(111)-oriented CoSi2 with a bare surface ending in the atomic planes Si, Co, Si, O atom (bonded to 2 O) of intact adsorbed O3, θ = 0.91 nm⁻² / PBEsol ΔSCF on r²SCAN+rVV10 geometries (remark: its lab check passed, but had no case like this; at best metastable, as a reacted form is lower) / core-level O 1s binding energy (from the Fermi level, calibrated to one measured line): 532.08 eV
O3 on O-precovered Ru(0001) (quarter monolayer, hcp hollows, 2×2 periodicity), non-dissociative adsorption, θ = 0.99 nm⁻² / r²SCAN+rVV10 (remark: a lower site may have been missed; at best metastable, as a reacted form is lower in r2SCAN+rVV10) / net Bader charge on the adsorbate: -0.92 e / work function change on adsorption: 0.34 eV